DFT results

defect chalcopyrite ZnGa2S4 by DFT-r2SCAN => κ_L along the highest-κ direction at 300 K (r2SCAN, BTE) 18.26 W m⁻¹ K⁻¹
orthorhombic perovskite CaTiO3 by r2SCAN+rVV10 => volumetric mass density 4.08 g/cm³, ΔE vs. competing phases -41 meV/atom, crystal binding energy relative to isolated atoms 6.65 eV/atom; vs lab value: density 4.02 g/cm³ (298 K)
rhombohedral CsNiAsO4 in R-3 by r2SCAN+U => average volume per atom 16.5 Å^3/atom
rhombohedral Sb4Te2S in R-3m by r2SCAN+rVV10 (remark: only rough, in a semimetal) => intermediate-to-maximum principal plasma frequency ratio 1
orthorhombic Li2Si2O5 in Pbcn by DFT-HSE06 => calculated E_g (direct) 7.39 eV, volumetric mass density 2.49 g/cm³, ΔE vs. competing phases 7 meV/atom; vs lab value: Li2Si2O5 (phase not stated): density 2.45 g/cm³ (single crystal)
cubic Ir6Al2B in Fm-3m by DFT-r2SCAN => average volume per atom 13.5 Å^3/atom
CsCl-type ScRu by phonons alone in r2SCAN, at 300 K => mean free path of conduction electrons at 300 K with the r2SCAN meta-GGA 11.2 nm
orthorhombic Rb2PdP2 in Cmcm by DFT-HSE06 => calculated energy gap 1.80 eV
CaPtO3 in Cmcm, temperature: 300 by DFT-PBEsol => c-axis lattice thermal conductivity at 300 K (BTE, PBEsol) 20.08 W m⁻¹ K⁻¹
Rh3Se8 in R-3 by DFT-r2SCAN => formation energy -0.46 eV/atom
cubic CuCo4InS8 in F-43m by DFT-r2SCAN => volumetric mass density 4.91 g/cm³, ΔE vs. competing phases 18 meV/atom, crystal binding energy relative to isolated atoms 4.04 eV/atom
Zr3WN6 in Cmc21 by DFT-r2SCAN => r2SCAN phonon thermal conductivity in the a direction at 300 K from Boltzmann transport theory 7.06 W m⁻¹ K⁻¹, component of the lattice thermal conductivity tensor along b at 300 K (DFT-r2SCAN, BTE) 4.63 W m⁻¹ K⁻¹, lattice thermal conductivity along the c axis at 300 K (BTE, r2SCAN) 7.74 W m⁻¹ K⁻¹, Λ_50 at 300 K (phonon BTE, r2SCAN) 45.2 nm, κ_L (avg., isotopically pure, 300 K, r2SCAN-BTE) 6.52 W m⁻¹ K⁻¹, four-phonon scattering fraction for heat-carrying modes at 300 K from the Boltzmann transport equation with r2SCAN 2.9 %
CaLaMnNbO6 in Pc by r2SCAN+U => bulk elastic modulus 150 GPa
Cu2BeSnSe4 in I-4, temperature: 600, carriers: electrons, doping: 19 by DFT-r2SCAN => n-type power factor anisotropy at 600 K (AMSET, best-axis peak over worst-axis value at the same doping) 1.6, deformation potential Ξ of the conduction band 4.5 eV, electronic dielectric constant supplied to AMSET 11.0, static dielectric constant used in AMSET 13.3, effective energy of the polar optical phonons 28 meV
tetragonal PdCu4(121) surface in P4_2/m by DFT-r2SCAN => surface energy σ 1.72 J/m²
triclinic Sc7V9O24 in P1 by r2SCANh => E_g (r2SCANh) 1.78 eV, difference between the direct and fundamental band gaps (r2SCANh) 0.02 eV